First-principles data

formula, symmetry, system, functional, remark, E_f [eV per atom]
HfZrSn2S4Se4, P3m1, "(2,2) superlattice", LDA, doubtful: it includes the strain energy of another functional's geometry, -1.07
Sb2SSeI2, Pmn21, -, PET-MAD-S 1.6+D3(BJ) (machine-learned potential), -, -0.51
TiPdPtNiSi4, Pm, "(2,2) superlattice", PBE, -, -0.48
NaLaTi2O6, P4/mmm, -, SevenNet-l3i5 (machine-learned potential), -, -3.04
Y2TaNbO8, P1, 2 + 2 superlattice, PW91, doubtful: it includes the strain energy of another functional's geometry, -3.21
Co3Ni3N2, P312, "(2,2) superlattice", MACE-MPA-0 (machine-learned potential), -, 0.01
TaNbSb4, P2/m, "(1,1) superlattice", WC, -, -0.20
TaNbN2, Pmm2, -, PBEsol, -, -1.37
AlInGa2SbAs3, P3m1, "(3,3) superlattice", SevenNet-0+D3(BJ) (machine-learned potential), -, -0.22
AlInMnNi, P4/mmm, "(4,4) superlattice", PET-OMat-S (machine-learned potential), -, -0.19
NbWS2Se2, Pm, -, rev-vdW-DF2, doubtful: it includes the strain energy of another functional's geometry, -0.89
Na2TaNbO6, R3, -, MS2, doubtful: it includes the strain energy of another functional's geometry, -2.71
Ga3PAs2, I-4m2, -, PBE, -, -0.36
TaWN, R-3m, "(4,4) superlattice", PBEsol, -, -0.67
LaY2AlO6, R3, -, r2SCAN, -, -3.57
CoCu, P4/mmm, "(1,1) superlattice", PET-OMat-S (machine-learned potential), -, 0.17